Calculated properties

1. AgRuS₃ in No. 14: r2SCAN+rVV10 mass density 6.15 g/cc, energy above the convex hull of competing phases 47 meV atom⁻¹, atomization energy per atom 4.26 eV atom⁻¹, electronic density of states at the Fermi level N(E_F) 0.16 per eV per atom
2. HoCCl6 in P2/m: r2SCAN+rVV10 mass density 2.95 g/cc, energy above the convex hull of competing phases 63 meV atom⁻¹
3. Cr₂Cu₅Ga₃ in No. 47: r²SCAN total magnetic moment per atom 0.00 μB/atom
4. K₂Ba₆Cr₂ZrTiRu₄O₂₄ in No. 12: r²SCAN net magnetization after relaxing the spin orientations 0.08 T, net magnetization per magnetic atom after relaxation of the spin directions 0.58 μB
5. Fe₃H₂ in No. 163: r²SCAN theoretical VBM–CBM gap 0.00 eV
6. Ti₄MnIn₂Al in No. 123: r²SCAN largest local moment 3.49 μB, saturation magnetization 0.00 T, absolute value of the spin polarization at E_F 0.00 %, energy by which FM order is favored over the best competing order -52 meV per magnetic atom
7. Ca₃N₂ in No. 12: r²SCAN mass density 2.67 g/cc, energy above the convex hull of competing phases 59 meV atom⁻¹, atomization energy per atom 4.06 eV atom⁻¹; vs expt.: Ca3N2 (Ia-3): density 2.56 g/cm³ (X-ray density)
8. Li₅In₂VS₈ in No. 111: HSE06 theoretical VBM–CBM gap 2.61 eV
9. AgCrF₇ in No. 11: r2SCAN+U+rVV10 average volume per atom 13.9 Å3/atom
10. Mg₁₄Cd₄Ni₃O₂₁ in No. 12: r2SCAN+U spin-spiral energy gain over the lowest collinear state 1.0 meV per magnetic atom, magnitude of the spin-spiral wave vector q 242 ° per nm, real-space periodicity of the spiral magnetic order 15 Å, deviation from collinearity of the nearest mutually rotated spins in the spin spiral 81 degrees
11. Ni₂Sc₂O₅ in No. 2: r2SCAN+U mass density 5.21 g/cc, energy above the convex hull of competing phases 52 meV atom⁻¹
12. FeRu₂Pd in No. 187: r²SCAN ΔE = E(FM) − E(lowest order, noncollinear included) 135 meV per magnetic atom
13. Cs₂ZnPb in No. 63: r²SCAN formation energy from the elements -0.23 eV atom⁻¹
14. YZnON in No. 156: r²SCAN mass density 5.73 g/cc, energy above the convex hull of competing phases 66 meV atom⁻¹, atomization energy per atom 5.22 eV atom⁻¹
15. MnFeF₅ in No. 14: r2SCAN+U average volume per atom 12.9 Å3/atom
16. Sn₂GeO₄ in No. 7: r2SCAN+rVV10 formation energy from the elements -1.61 eV atom⁻¹